Simulation summary

compound & space group & system & expt. & method & remark & result \\
\hline
ordered SnTe0.5S0.5Se & P2/m, monoclinic & 2D form, 2-layer & - & PBEsol+D3(BJ) & - & WF 5.4 eV \\
monoclinic Bi$_2$In$_2$As$_3$Br$_3$ & Cm & 2D slab, thickness of 2 layers & - & PET-OMAD-S+D3(BJ) (machine-learned potential) & - & cleavage energy E$_{cl}$ 0.6 J/m^2 \\
(0 0 1)-oriented rock-salt cesium chloride surface & Fm$\bar{3}$m & 13.8 Å slab & CsCl (Pm-3m): ionisation energy = 7.71 eV (photoelectric threshold) & DFT (PBEsol) & - & E$_{vac}$ − E$_{VBM}$ 5.8 eV \\
orthorhombic boron nitride & Fmm2 & 2D slab, thickness of 3 layers & - & rev-vdW-DF2 & - & E$_{vac}$ − E$_{VBM}$ 5.9 eV \\
SnSiS2Se2 & C2 & Al substituting for Si, under +3% of biaxial strain in the (001) plane ({110} on the underlying tetragonal axes), 1 in 5 & - & DFT (PBEsol) & - & lattice parameter along the a axis 8.011 angstrom; unit cell dimension b 9.732 angstrom; lattice constant c 5.689 angstrom; mean dopant-site bond length (CN = 4) 2.325 angstrom; relative change in volume per atom -0.301 % \\
GeSiO4 & C2221 & (110) surface, 5.1 Å film & - & vdW-DF-cx & - & E$_{vac}$ − E$_{VBM}$ 8.5 eV \\
(0 1 0)-oriented orthorhombic ordered Ge$_{0.5}$Sn$_{0.5}$O$_2$ surface & Cmmm & 9.8 Å slab & - & rigid-ion Morse (force field) & - & surface energy per unit area 1.9 J/m^2 \\
tetragonal ordered Rb$_{0.75}$Na$_{0.25}$O$_3$ & I$\bar{4}$2m & - & - & SevenNet-l3i5 (machine-learned potential) & - & Hill shear modulus 5.76 GPa; Hill-averaged Young's modulus 15.36 GPa; Γ-point frequency of the computational cell's topmost phonon branch 1008 cm-1; E$_{mix}$ (ref. NaO$_3$ and RbO$_3$, both I4/mcm) 5.122 meV/atom \\
tetragonal Sr$_2$TiFeO$_6$ & P4/mmm & platinum-on-titanium substitution (PtTi), 1 of 4 replaced & - & DFT (PBEsol) & doubtful & total magnetization of the cell 14.37 μ_B \\
Hf2AuAl3 & R-3m & neutral Al vacancy, 24-atom cell & - & DFT-LDA & - & average DOS within approximately ±0.4 eV of the Fermi level 0.771 states/eV per atom \\
2H-WSSe & - & 2D slab, thickness of 2 layers & - & r²SCAN+D3(BJ) & doubtful & E$_{vac}$ − E$_{VBM}$ 4.5 eV \\
trigonal MoSiC$_2$ & P3m1 & antimony-on-silicon substitution (SbSi) (site 3 of 3), 1 of 12 replaced & - & DFT (PBEsol) & - & average DOS within approximately ±0.4 eV of the Fermi level 0.414 states/eV per atom \\
orthorhombic BaSrPt$_2$Sb$_6$ & Amm2 & - & - & DFT (PBE) & - & cell volume per atom 28 Å3/atom \\
monoclinic TaNbO$_5$ & Pm & neutral oxygen vacancy defect (VO) (site 5 of 5), supercell size: 28 atoms & - & WC & doubtful: the moment doesn't fit the electron count, so bands are partly filled on this k-mesh & total magnetization of the cell 0.989 μ_B; maximum atom-resolved spin moment 0.428 μ_B \\
Ru3Ir & Imm2 & - & - & DFT (PBE) & doubtful: it includes the strain energy of another functional's geometry & formation enthalpy 0.0 eV atom⁻¹ \\
rhombohedral LuInScAlO$_6$ & R3 & - & - & DFT (PBEsol) & - & ρ 6.628 g/cc; average nearest-neighbor distance ⟨d$_{NN}$⟩ 1.996 angstrom; lattice parameter along the a axis 5.340 angstrom; lattice constant c 13.93 angstrom; average bond length from Lu to its 6 closest atoms 2.224 angstrom; average bond length from In to its 6 closest atoms 2.188 angstrom \\